DFT results

VRuIrGa (space group F-43m), (110) surface, 4.2 Å film | PBEsol | magnetization M 0.00 μ_B/atom
TiCoGa₂ (space group Cmcm, No. 63), (0 0 1)-oriented surface, d_slab = 6.2 Å | LDA (remark: doubtful: it includes the strain energy of another functional's geometry) | surface energy σ 2.27 J m⁻²
SnGe5 (space group P-3m1), neutral Ge vacancy (site 3 of 5), 36-atom cell | r2SCAN (remark: doubtful) | DOS near E_F (about ±0.4 eV) 0.190 states/eV per atom
LiSrBi (space group P4/nmm), Cd substituting for Li, 1 in 8 | HSE06 (remark: doubtful: it includes the strain energy of another functional's geometry) | energy of substitution 1.47 eV